First-principles data

Task: estimate the r²SCAN result for the Mg-O pair (Mg on Cu's site and interstitial O) in Cu (Fm-3m) (108-site supercell, 4.07 Å apart, sharing 1 host neighbour, O beside 6 Cu) (remark: not checked against measurements).
Answer: binding energy (positive for attraction) 0.020 eV